DFT results

When dissociative electron ionisation of an isolated CH₃CHFCH₃ molecule into CH₃CFCH₃⁺, atomic hydrogen and 2 outgoing electrons (parent molecule: 2-fluoropropane) is calculated with ωB97M-V//ωB97X-D3(BJ), the thermochemical threshold energy at 0 K is 11.09 eV.